First-principles data

| compound | case | theory | remark | minimum Ru–N distance between central atom and ligand [Å] | longest Ru–N distance from the central atom to a ligand [Å] | angle subtended at Ru by two N atoms [deg] |
|---|---|---|---|---|---|---|
| gaseous Ru(Me-amd) | name: (N,N'-dimethylacetamidinato)ruthenium | ωB97X-D3(BJ) | a ground state's spin is unsure | 2.144 | 2.153 | 62 |